Simulation summary

Mg2CoIrSn2 [P-4m2]
functional: r2SCAN meta-GGA
average volume per atom: 18.8 A^3/atom